DFT results

compound  case  method  remark  (+1/0) charge transition level above the VBM of amorphous HfO<sub>2</sub> [eV]  (+1/0) charge transition level below the CBM of amorphous HfO<sub>2</sub> [eV]  thermodynamic charge-state transition energy (0/-1) from the valence band top of GaN [eV]  thermodynamic transition level (0/-1), energy below the conduction band edge of GaN [eV]  (0/-1) charge transition level above the VBM of amorphous HfO<sub>2</sub> [eV]  (0/-1) charge transition level below the CBM of amorphous HfO<sub>2</sub> [eV]
nitrogen vacancy near the HfO<sub>2</sub>/GaN(0001) interface  d = 6.2 Å from interface 2 into GaN, (000-1) N-face of GaN abutting HfO<sub>2</sub>, NN: 4 Ga  HSE06  one site in one model; this method missed its lab check  3.70  1.85  3.09  0.12  3.71  1.84